Simulation summary

Q: What does r2SCAN+rVV10 give for SiS₂(010) deposited on BaO(100)?
A: The work per unit area to separate the interface into two free surfaces is 0.224 J/m^2, the minimum atom–atom distance between film and substrate is 3.59 Å and the potential step due to the interface dipole is 0.128 eV.

Q: What does r2SCAN+rVV10 give for YGa₂(11-20) deposited on Ba₂SnO₄(001) (remark: this method failed a lab check: work of separation)?
A: The work per unit area to separate the interface into two free surfaces is 0.907 J/m^2.

Q: What does r2SCAN+rVV10 give for Cu(100) deposited on Cu₃NbS₄(100), coincidence cell 2 (remark: this method failed a lab check: work of separation)?
A: The work per unit area to separate the interface into two free surfaces is 1.09 J/m^2.

Q: What does r2SCAN+rVV10 give for NdSb(100) deposited on Ru₂B₃(10-12)?
A: The work per unit area to separate the interface into two free surfaces is 2.38 J/m^2, the minimum atom–atom distance between film and substrate is 2.38 Å and the interfacial contact potential is -1.05 eV.